Compound & System & Method & Remark & Result \\
\hline
bilayer of α-In2Se3-type Ga2Se3 (fourfold side down) in AbBcA AbBcA stacking & bottom-up stacking notation, uppercase anions & optB86b-vdW & not checked against measurements; rough, as the gap is nearly or fully closed; sensitive to the choice of valence shells & energy relative to AbBcA BcCaB stacking 85.55 meV per unit cell; interlayer spacing between the facing atomic planes 3.846 Å \\
bilayer of α-In2Se3-type Ga2S3 (fourfold side down) in AbBcA CaAbC stacking & bottom-up stacking notation, uppercase anions & r²SCAN+rVV10 & not checked against measurements & energy relative to AbBcA BcCaB stacking 0.66 meV per unit cell; electrostatic potential step (vacuum above minus below) -3158.7 mV; electron transfer from the lower layer to the upper -1.12 ×10¹² cm⁻² \\